First-principles data

silver monofluoride in P63/mmc, No. 194, +1.2% biaxial strain in the (0001) plane; PET-OMat-S (machine-learned potential) (remark: without LO-TO splitting); highest Γ-point phonon frequency: 289 1/cm
PbSnSe2 in P4/mmm, No. 123, +1.6% biaxial strain in the (001) plane; sX-LDA; E(ε) − E(0): 6.374 meV atom⁻¹; direction-averaged in-plane stress σip (positive for tension): 2.314 GPa
chalcopyrite CuBSe2, -4.5% biaxial strain in the (100) plane, other dimensions held; hybrid DFT (HSE06); wavenumber of the lowest-lying optical phonon at the Brillouin zone centre (negative if imaginary): 61.92 1/cm
InGa5ScSb7 in R3m; PET-MAD-S 1.6 (machine-learned potential) (remark: without LO-TO splitting); highest Γ-point phonon frequency: 246 1/cm
ZnIn4As4S in R3m; GAM; theoretical E_gap: 0.0 eV
Zr3RhIn3Ge2 in P-62m; PET-MAD-S 1.6 (machine-learned potential) (remark: without LO-TO splitting); highest Γ-point phonon frequency: 236 1/cm
MgSnPAs in I212121, No. 24; PET-OMAD-S (machine-learned potential) (remark: without LO-TO splitting); highest Γ-point phonon frequency: 335 1/cm
CaLaPdZn2 in Imm2, No. 44, -1.2% biaxial strain in the (100) plane; SevenNet-l3i5 (machine-learned potential); wavenumber of the lowest-lying optical phonon at the Brillouin zone centre (negative if imaginary): 68.26 1/cm